Simulation summary

Q: What does DFT-r2SCAN give for TiTcO4 in P-421m?
A: The magnetic moment is 0.00 μB/atom.

Task: estimate the DFT-r2SCAN result for YFe4B in P6/mmm.
Answer: magnetic moment 1.40 μB/atom

Q: What does r2SCAN+U give for Mn2Ti3N5 in R-3m?
A: The magnetic moment is 0.00 μB/atom.

Task: estimate the r2SCAN+rVV10 result for MoNi2ZnP3 in Pm.
Answer: magnetic moment 0.00 μB/atom

Task: estimate the r2SCAN+U result for Cu3Co4O7 in P3m1.
Answer: magnetic moment 0.00 μB/atom

Task: estimate the r2SCAN+rVV10 result for WCu3As4 in P2/m.
Answer: magnetic moment 0.00 μB/atom

Task: estimate the DFT-r2SCAN result for CuGaO3 in C2/c.
Answer: magnetic moment 0.00 μB/atom

Q: What does r2SCAN+rVV10 give for RuSiO6 in P-1 (remark: the magnetic order is undecided)?
A: The magnetic moment is 0.25 μB/atom.